Crystal, Symmetry, Theory, Remark, net magnetic moment μ [μ_B/atom]
Rb4NiPtAs4, #12, HSE06, -, 0.00
Zn19S18, #115, r2SCAN, -, 0.00
Ti2VFe6AlSi2, #71, r2SCAN+rVV10, -, 0.00
KTi9Ta3C8O6, #157, r2SCAN, -, 0.00
Zr3V2Si3C, P63/mcm, PBEsol, -, 0.00
Cs2CuAlCl6, #2, HSE06, -, 0.00
Sr5N3, #12, r2SCAN+rVV10, -, 0.00
Li2NbPN4, #7, r2SCAN, -, 0.00
Mn3Ni9Cd8In, #6, r2SCAN, the magnetic order is undecided, 0.73
CsPtCu5P2, #123, PBEsol, -, 0.00
SrLaPrCo2ThO8, #99, r2SCAN+U, 4f moments left out, 0.00
MoB4, #166, r2SCAN, -, 0.00
LaV3O9, #11, HSE06, -, 0.00
Hf2Te, P4/nmm, r2SCAN+D3, -, 0.00
β-MgCl2, P-3m1, r2SCAN+rVV10, -, 0.00
RhVO4, P2/c, r2SCAN+U, -, 0.00